DFT results

We ran optB88-vdW//rev-vdW-DF2 on the reaction Ru(cyclo[C(CH2CH2)CHCHCHCH])(EtCp)* → Ru(EtCp)* + cyclo[C(CH2CH2)CHCHCHCH]* on Ru(10-11) (remark: the same calculation in rev-vdW-DF2 missed its lab check) and found that its reaction barrier measured from the adsorbed reactant is 0.11 eV.